Ga$_2$In (I4/mmm) / DFT (r2SCAN) / indium electric field gradient (V$_{zz}$) 1.11 ×10²¹ V/m² / (V$_{xx}$ − V$_{yy}$)/V$_{zz}$ at the In site 0.00 / magnitude of the In quadrupole coupling constant 20.7 MHz / maximum indium nuclear quadrupole resonance (NQR) frequency 3.45 MHz / gallium electric field gradient (V$_{zz}$) -1.07 ×10²¹ V/m² / (V$_{xx}$ − V$_{yy}$)/V$_{zz}$ at the Ga site 0.00
AlLiNaF$_5$ (C2/c) / hybrid DFT (HSE06) / computed E$_{gap}$ 9.43 eV
thulium cobalt boride (TmCo3B2) (P6/mmm, no. 191) / DFT (r2SCAN) / bulk elastic modulus 218 GPa
C$_{20}$H$_{18}$Br$_4$Cl$_2$I$_2$N$_2$O$_2$ (P-1) / r²SCAN+rVV10 / average Bader charge of C 0.24 e / average Bader charge of H 0.10 e / average Bader charge of O -1.17 e / average Bader charge of N -1.33 e / average Bader charge of I -0.60 e / average Bader charge of Br 0.01 e